BLYP run on HfZr2Nb2N5 (I4mm), at 5 GPa finished: density of states N(E) averaged over approximately EF ± 0.2 eV = 0.381 states/eV per atom